Computed values

compound; symmetry; method; optical dielectric constant (real part, 633 nm); imaginary part of the dielectric function at 633 nm
Rh₂PtZn₃; P-3m1; DFT (r2SCAN); -1.8; 19
NaVTe₂; C2/m; r2SCAN+rVV10; 8.2; 4.5
Ag₂I₂Cl₅; C2/m; r2SCAN+rVV10; 5.8; 3.1
Zr₃Tc₂Au; P4/mmm; DFT (r2SCAN); 6.5; 23
ThBeSn; P6₃/mmc; DFT (r2SCAN); 0.84; 16
La2PtCuGe2; P-6m2; DFT (r2SCAN); -4.2; 10
La₅Ni₅Cu₂; C2/m; DFT (r2SCAN); -2.6; 22
Pr₈B₇Cl₇; P-1; DFT (r2SCAN); 3.8; 8.7
L21 Cu₂ZnAl; -; DFT (r2SCAN); 6.2; 27
BaPt2In2; I4/mmm; DFT (r2SCAN); -10; 11
RuRhInSn; Pmmm; DFT (r2SCAN); 2.5; 19
Pt₂VGa; P4/mmm; DFT (r2SCAN); 7.7; 23
Sn2BiTe; I41/amd; r2SCAN+rVV10; -29; 31
Mg₂Ir₂B; Cmmm; DFT (r2SCAN); 2.3; 14
V₂MoRh; Cmcm; DFT (r2SCAN); -2.4; 44
Nb₂PdCu; P4/mmm; DFT (r2SCAN); -14; 18
Mg₈RhIn₅; I-4; DFT (r2SCAN); -24; 20
TiCu₅Au₆; Immm; DFT (r2SCAN); -16; 31
Y6As2P3Te; C2/m; DFT (r2SCAN); 10; 7.7
Ag₆ZnSn; Amm2; DFT (r2SCAN); -22; 13
Sr2Ca5Sn3N2; Cmmm; DFT (r2SCAN); 7.4; 10
Mg₃Cu₄Al₇; C2/m; DFT (r2SCAN); -20; 33
LaFe₃Al₂; P6/mmm; DFT (r2SCAN); 2.0; 24
SrNiZn₃; Cmcm; DFT (r2SCAN); -4.8; 17